First-principles data

Q: What does r²SCAN give for the strontium hafnium oxide SrHfO₃ [#63] (+3% biaxial strain in the (010) plane, other dimensions held)?
A: The energy relative to the unstrained cell is 27.51 meV/atom and the mean in-plane stress, positive in tension is 10.15 GPa.

Task: estimate the DFT-LDA result for As₂Se₃ [#166] (+2.4% biaxial strain in the (0001) plane).
Answer: energy relative to the unstrained cell 8.906 meV/atom and mean in-plane stress, positive in tension 2.730 GPa

Q: What does GGA-PBEsol give for LaCuSnS3 [P21/m] (+1% biaxial strain in the (001) plane)?
A: The energy relative to the unstrained cell is 0.815 meV/atom and the mean in-plane stress, positive in tension is 0.563 GPa.

Q: What does OFR2 give for the indium aluminum nitride InAlN₂ [#156] (-1% biaxial strain in the (11-20) plane)?
A: The energy relative to the unstrained cell is 2.688 meV/atom and the mean in-plane stress, positive in tension is -3.149 GPa.

Q: What does GGA-PBEsol give for Th3P4-type Hf₃N₄ (+1.5% uniaxial strain along [110])?
A: The energy relative to the unstrained cell is 2.506 meV/atom and the uniaxial stress, positive in tension is 4.912 GPa.

Q: What does PET-OMat-S (machine-learned potential) give for the silver phosphide AgP₂ [#14] (+1% biaxial strain in the (100) plane)?
A: The energy relative to the unstrained cell is 1.276 meV/atom and the mean in-plane stress, positive in tension is 1.008 GPa.

Task: estimate the PET-OMAD-S (machine-learned potential) result for the tin silicide SnSi₅ [#44] (-3% uniaxial strain along [001]).
Answer: energy relative to the unstrained cell 4.597 meV/atom and uniaxial stress, positive in tension -2.109 GPa

Task: estimate the GFN1-xTB (tight binding) result for 3R-WS₂ (+1% uniaxial strain along [11-20], other dimensions held) (remark: doubtful: it relaxed to a cell whose proportions differ from the given one's by over 8%).
Answer: energy relative to the unstrained cell 1.075 meV/atom and uniaxial stress, positive in tension 2.010 GPa

Q: What does SG4 give for Ga4P2AsSb [P3m1] (+2% uniaxial strain along [1-100], other dimensions held)?
A: The energy relative to the unstrained cell is 2.870 meV/atom and the uniaxial stress, positive in tension is 2.335 GPa.

Task: estimate the GGA-PBEsol result for B₂PAs [#115] (-1.5% biaxial strain in the (100) plane).
Answer: energy relative to the unstrained cell 7.176 meV/atom and mean in-plane stress, positive in tension -6.268 GPa

Q: What does r²SCAN+D3(BJ) give for YHBr2 [P63/mmc] (-2.4% biaxial strain in the (0001) plane)?
A: The energy relative to the unstrained cell is 10.49 meV/atom and the mean in-plane stress, positive in tension is -3.310 GPa.

Task: estimate the rVV10 result for the indium gallium bismuth sulfide InGaBi₂S₂ [#8] (+2.25% shear strain between [001] and [010]).
Answer: energy relative to the unstrained cell 0.693 meV/atom and shear stress 0.335 GPa

Task: estimate the GGA-PBEsol result for CaGe₄O₉ [#5] (+1% biaxial strain in the (010) plane).
Answer: energy relative to the unstrained cell 1.476 meV/atom and mean in-plane stress, positive in tension 1.929 GPa

Task: estimate the r²SCAN result for SnSi₂Ge₃ [#8] (-1% biaxial strain in the (001) plane).
Answer: energy relative to the unstrained cell 2.283 meV/atom and mean in-plane stress, positive in tension -1.574 GPa

Q: What does GGA-PBEsol give for In2GaAlAs3P [Cm] (+2% biaxial strain in the (001) plane, other dimensions held)?
A: The energy relative to the unstrained cell is 9.006 meV/atom and the mean in-plane stress, positive in tension is 2.803 GPa.

Task: estimate the MACE-MPA-0 (machine-learned potential) result for the calcium aluminum oxide Ca₃AlO [#221] (-0.5% uniaxial strain along [110]).
Answer: energy relative to the unstrained cell 0.141 meV/atom and uniaxial stress, positive in tension -0.387 GPa

Task: estimate the PET-MAD-S 1.6 (machine-learned potential) result for intermetallic Cu₂Al₃ [#164] (-1% uniaxial strain along [11-20]).
Answer: energy relative to the unstrained cell 0.686 meV/atom and uniaxial stress, positive in tension -1.415 GPa

Task: estimate the PET-OMAD-S (machine-learned potential) result for the sodium calcium hafnium telluride Na₂CaHfTe₄ [#10] (-1.6% biaxial strain in the (001) plane).
Answer: energy relative to the unstrained cell 2.956 meV/atom and mean in-plane stress, positive in tension -0.998 GPa

Task: estimate the PBEsol+D3(BJ) result for the silver aluminum selenide AgAlSe₂ [#115] (+1.5% biaxial strain in the (001) plane, other dimensions held).
Answer: energy relative to the unstrained cell 4.287 meV/atom and mean in-plane stress, positive in tension 1.945 GPa

Q: What does r²SCAN+D3(BJ) give for cinnabar-type HgSe (+1.5% biaxial strain in the (11-20) plane)?
A: The energy relative to the unstrained cell is 1.776 meV/atom and the mean in-plane stress, positive in tension is 0.694 GPa.

Q: What does GFN1-xTB (tight binding) give for InAlP2 [R3m] (+2% biaxial strain in the (11-20) plane)?
A: The energy relative to the unstrained cell is 7.220 meV/atom and the mean in-plane stress, positive in tension is 2.418 GPa.

Task: estimate the r²SCAN result for Ag₂InGaSe₂Te₂ [#5] (+1% biaxial strain in the (001) plane).
Answer: energy relative to the unstrained cell 1.350 meV/atom and mean in-plane stress, positive in tension 0.733 GPa

Task: estimate the r²SCAN+D3(BJ) result for the strontium bismuth oxide SrBi₂O₄ [#166] (+4.5% uniaxial strain along [11-20]) (remark: doubtful: this method may have relaxed the cell to another structure than the given one).
Answer: energy relative to the unstrained cell 0.001 meV/atom and uniaxial stress, positive in tension 1.295 GPa

Q: What does r²SCAN+D3(BJ)-ATM give for intermetallic Sc₂ZrIn [#123] (-2% biaxial strain in the (001) plane) (remark: doubtful)?
A: The energy relative to the unstrained cell is 3.960 meV/atom.